At the DFT (PBEsol) level, BiCuO2 (space group C2/m) shows a formation energy of -0.86 eV/atom.

At the DFT (LDA) level, ordered ZnSn0.5Si0.5AsP (space group P1) (remark: doubtful: it includes the strain energy of another functional's geometry) shows a formation energy of -0.19 eV/atom.